First-principles data

Formula, Symmetry, Method, Magnetic moment [μB/atom]
Pt₂Co, I4₁/amd, PBEsol+SOC, 0.8